{"formula": "ZrAu2Al", "sg": "Fm-3m", "xc": "r²SCAN", "density of states within about 0.2 eV of the Fermi level [states/eV per atom]": 0.309, "mean Fermi velocity [10⁵ m/s]": 7.554, "Drude plasma energy (mean over directions) [eV]": 5.475, "resistivity times mean free path, ρλ (mean over directions) [10⁻¹⁶ Ω m²]": 14.06}
{"formula": "LaNiO4", "sg": "P-1", "case": "-1% uniaxial strain along [001]", "xc": "HSE06", "largest spin moment on one atom [μB]": 0.880, "energy relative to the unstrained cell [meV/atom]": 0.561, "uniaxial stress, positive in tension [GPa]": -1.297}
{"formula": "SnHf2", "sg": "Cmmm", "xc": "r2SCAN+rVV10", "density of states within about 0.2 eV of the Fermi level [states/eV per atom]": 0.598}
{"formula": "rutile SnO2", "case": "uniaxial ε_[001] = -3%, ε_⊥ = 0", "xc": "DD-RSH-CAM", "computed band gap [eV]": 4.56, "lab value": "unstrained SnO2 (tetragonal, P42/mnm): band gap 3.6 eV"}